Simulation summary

HSE predicts that the (Sc_Mg–V_O) defect complex in magnesium oxide (MgO) (space group No. 225) (charge 0, spin 1/2, about C2v symmetry, nucleus: Mg with 5 O at 2.07 to 2.14 Å, 2.93 Å from the atom with the most spin, mean of 2 alike) has a ²⁵Mg NQCC of -3.34 MHz, an electric field gradient asymmetry parameter of 0.10, a N↑ − N↓ in the atom's Voronoi cell of 0.079 electrons, a s contribution to the site's PAW-sphere spin magnetisation of 0.009 electrons, a Np↑ − Np↓ in the atom's PAW sphere of 0.008 electrons and a d-orbital spin population in the atom's PAW sphere of 0.003 electrons.